Computed values

Si(111) with a single fluorine atom chemisorbed on each first-layer silicon atom, etch step (*Si)3SiF + HCl(g) → (*Si)2SiClF + *SiH (HCl breaking the Si-Si back bond), periodic slab with a lateral area of 1.15 nm² by r2SCAN+rVV10 -> change in the cell's outward dipole (at the transition state, from the surface before the step) 0.18 e Å, Hirshfeld charge of the reacting Cl atom (at the transition state) 0.08 e, Hirshfeld charge of the reacting H atom (at the transition state) 0.02 e, change in the cell's outward dipole (with the products adsorbed, from the surface before the step) 0.05 e Å
OH/NH-terminated β-Si₃N₄(0001) (6.0 OH/nm², 6.0 NH/nm²), etch step (*N)2(*NH)SiF + H2O(g) → (*N)2SiF(OH)···*NH2 (H2O adding across the Si-N back bond (to *NH)), periodic slab with a lateral area of 1.50 nm² by r2SCAN+rVV10 (remark: the surface is metastable, as it has a lower form) -> change in the cell's outward dipole (at the transition state, from the surface before the step) 0.22 e Å, change in the cell's outward dipole (with the products adsorbed, from the surface before the step) 0.11 e Å
germanium (100) surface in the 2×1 reconstruction with one hydrogen atom at each end of every dimer, etch step (*Ge)2(*GeH)GeH + NH3(g) → (*Ge)2GeH(NH2) + *GeH2 (NH3 breaking the Ge-Ge dimer bond), periodic slab with a lateral area of 1.28 nm² by r2SCAN+rVV10 -> change in the cell's outward dipole (with the products adsorbed, from the surface before the step) 0.15 e Å
Si0.5Ge0.5(100)-(2×1), with one Cl on each dimer atom, etch step (*Ge)2(*GeCl)SiCl + HCl(g) → (*Ge)(*GeCl)SiCl2 + *GeH (HCl breaking the Si-Ge back bond), at the Si that starts bonded to Cl at 2.04, Ge at 2.38, Ge at 2.39 and Ge at 2.46 Å, whose 2.38 Å bond breaks, 1.22 nm² cell by r2SCAN+rVV10 (remark: one random arrangement of the alloy) -> change in the cell's outward dipole (at the transition state, from the surface before the step) -0.06 e Å, Hirshfeld charge of the reacting Ge atom (at the transition state) 0.06 e, Hirshfeld charge of the reacting Si atom (at the transition state) 0.17 e, Hirshfeld charge of the reacting Cl atom (at the transition state) -0.17 e, Hirshfeld charge of the reacting H atom (at the transition state) -0.04 e, change in the cell's outward dipole (with the products adsorbed, from the surface before the step) 0.00 e Å
α-quartz SiO2(0001) with 9.7 geminal silanols per nm², etch step (*O)2SiF2 + H2(g) → (*O)SiHF2 + *OH (H2 breaking the Si-O back bond), 1.44 nm² cell by r2SCAN+rVV10 -> change in the cell's outward dipole (with the products adsorbed, from the surface before the step) 0.08 e Å
H-covered AlN(0001)-2×2 with N adatoms, neutral P atom on N's site, periodic cell with a 1.00 nm² cross section by r2SCAN+rVV10 -> change in the cell's outward dipole (with P in an adatom's place, from the slab with P in the sixth atomic layer) -0.24 e Å, change in the cell's outward dipole (with P in the second atomic layer, from the slab with P in the sixth atomic layer) -0.08 e Å, change in the cell's outward dipole (with P in the fourth atomic layer, from the slab with P in the sixth atomic layer) 0.00 e Å